DFT results

We ran DFT (r2SCAN) on MnFe<sub>3</sub>PtNi<sub>3</sub> [Imm2] (biaxial ε<sub>∥</sub> = -1%, (001) plane) and found that its DOS near E<sub>F</sub> (about ±0.2 eV) is 0.619 states/eV per atom, its spin polarisation in the vicinity of the Fermi level is -57.16 %, its highest spin magnetic moment among all atomic sites is 3.664 μ_B, its strain energy E<sub>s</sub> is 1.691 meV per atom and its average in-plane normal stress (+ tensile, − compressive) is -2.141 GPa.
When La<sub>2</sub>Ni<sub>3</sub>MnGe<sub>4</sub> [P-4m2] is calculated with PET-OMat-S (machine-learned potential), the lowest optical phonon frequency at Γ (imaginary shown as negative) is 74.22 1/cm.
We ran rVV10 on TaTi<sub>2</sub>S<sub>2</sub>Se<sub>4</sub> [Cm] and found that its heat of formation is -1.10 eV/atom.
We ran r2SCAN+rVV10 on MgSn<sub>2</sub>Cl<sub>6</sub> [C2/m] and found that its average electron effective mass is 0.62 m₀.
When C<sub>8</sub>H<sub>2</sub>Cl<sub>4</sub>O<sub>4</sub> [C2/m] (at 4.5 GPa) is calculated with HSE06+D3 (remark: doubtful), the average electron effective mass is 1.95 m₀.
When Pt3GeS4 [Pmm2] is calculated with hybrid DFT (HSE06), the heat of formation is -0.07 eV/atom.
When HfZrIr2Co2Pb2 [P-4m2] is calculated with hybrid DFT (HSE06) (remark: doubtful: it relaxed to a cell whose proportions differ from the given one's by over 8%), the volume per atom is 17.2 Å³/atom.
When Fe<sub>3</sub>Co<sub>2</sub>Ga<sub>3</sub> [R3m] (at 3 GPa) is calculated with optPBE-vdW, the DOS near E<sub>F</sub> (about ±0.2 eV) is 0.803 states/eV per atom, the spin polarisation in the vicinity of the Fermi level is 3.59 % and the highest spin magnetic moment among all atomic sites is 2.519 μ_B.
When Ga<sub>6</sub>P<sub>2</sub>BiSb<sub>3</sub> [P3m1] is calculated with DFT (r2SCAN), the heat of formation is -0.19 eV/atom.
When Cd3ZnS4 [R-3m] (at 12 GPa) is calculated with GW (G0W0@r2SCAN), the calculated minimum direct band gap is 1.085 eV and the median of the optical transition energies is 6.014 eV.
Measurements on unstrained Hf3N4 (cubic (c-Hf3N4), I-43d) find a band gap of 1.8 eV. When cubic hafnium(IV) nitride [I-43d] (biaxial ε<sub>∥</sub> = +3%, (110) plane) is calculated with DFT-PBEsol, the calculated VBM–CBM gap is 0.84 eV.
When Fe6GaIn [P4/mmm] is calculated with hybrid DFT (HSE06) (remark: doubtful: it relaxed to a cell whose proportions differ from the given one's by over 8%), the total magnetic moment per atom is 2.14 μB/atom.
We ran r2SCAN+rVV10 on NiAg<sub>2</sub>Mn<sub>2</sub>O<sub>6</sub> [R3] and found that its total magnetic moment per atom is 0.18 μB/atom.
When Bi<sub>4</sub>STe<sub>5</sub> [Cm] ([010]–[001] shear strain: +0.75%) is calculated with rev-vdW-DF2, the average electron effective mass is 0.14 m₀.
When IrCu2Al4 [Cmmm] is calculated with r2SCAN+SOC (remark: doubtful: it includes the strain energy of another functional's geometry), the heat of formation is -0.52 eV/atom.
We ran DFT (r2SCAN) on Sr<sub>2</sub>FeCuO<sub>4</sub> [C2/m] (at 4.5 GPa) and found that its volume per atom is 14.1 Å³/atom.